DFT results

Hf3B2 (space group P4/mbm) by r²SCAN → calculated VBM–CBM gap 0.00 eV